{"formula": "wurtzite GaN", "sg": "P63mc", "case": "Pt on Ga's site, charge 0, spin 3/2, about C3v symmetry, nucleus: Ga with 4 N at 1.93 to 1.95 Å, 3.2 Å from the atom with the most spin, mean of 3 alike", "xc": "DD-PBE0 on HSE06 geometries", "remark": "the isotropic part lacks core polarization", "isotropic ⁶⁹Ga hyperfine coupling a [MHz]": -0.51, "axial ⁶⁹Ga hyperfine coupling b (A∥ = a + 2b) [MHz]": 0.95}
{"formula": "β-Ga2O3", "case": "point defect Zn_Ga, charge +1, spin 1, on the Ga site with 4 O at a mean 1.84 Å, about Cs symmetry, nucleus: Ga with 4 O at 1.82 to 1.87 Å, 3.22 Å from the atom with the most spin, mean of 2 alike", "xc": "r2SCAN on HSE06 geometries", "remark": "the isotropic part lacks core polarization; in a test radical the isotropic part was over 25% off the all-electron value", "isotropic ⁶⁹Ga hyperfine coupling a [MHz]": -16.5, "axial ⁶⁹Ga hyperfine coupling b (A∥ = a + 2b) [MHz]": 0.36}
{"formula": "InGaZnO4", "sg": "P2/m", "case": "point defect V_Ga, Ga and Zn ordered in rows, charge -2, spin 1/2, about Cs symmetry, nucleus: Ga with 5 O at 1.82 to 2.18 Å, 3.92 Å from the atom with the most spin, mean of 2 alike", "xc": "r2SCAN on HSE06 geometries", "remark": "this charge is never the stable one; a lower, rearranged state exists; the state is in doubt; the isotropic part lacks core polarization; in a test radical the isotropic part was over 25% off the all-electron value", "isotropic ⁶⁹Ga hyperfine coupling a [MHz]": -8.56, "axial ⁶⁹Ga hyperfine coupling b (A∥ = a + 2b) [MHz]": 0.63}